Calculated properties

* bcc wolfram: DFT (PBEsol) density of states within about 0.2 eV of the Fermi level 0.460 states/eV per atom, mean Fermi velocity 8.228 10⁵ m/s
* In3GaSe2S2 (Pm): r2SCAN+D3(BJ) volume 26.7 Å³/atom
* Au1 Pt7 (#225), Ag dopant on a Pt site (next to 12 Pt), 1 of 28 replaced: r2SCAN meta-GGA density of states within about 0.4 eV of the Fermi level 1.142 states/eV per atom
* Hf2NbTi5Si8 (Pmm2), Y substituting for Hf (site 1 of 2), 1 in 4: DFT-LDA density of states within about 0.4 eV of the Fermi level 0.599 states/eV per atom
* zinc silicon nitride (ZnSiN<sub>2</sub>) (#156), (11-20) facet, thickness t = 6.2 Å: DFT-LDA (remark: doubtful: it includes the strain energy of another functional's geometry) surface energy 1.40 J/m2
* Pb4 S1 Se3 (#221): DFT (PBE) density 7.750 g/cm³, mean distance to the nearest neighbour 3.086 Å, lattice constant a 6.173 Å, mean distance from S to its 6 nearest neighbours 3.086 Å, mean distance from Se to its 6 nearest neighbours 3.086 Å
* α-germanium(II) sulfide, 2D sheet, N = 4 layers: rev-vdW-DF2 (remark: doubtful) cleavage energy 0.47 J/m2
* Ga1 In1 Se2 (#160): r2SCAN meta-GGA (remark: doubtful: it includes the strain energy of another functional's geometry) energy of formation -0.65 eV/atom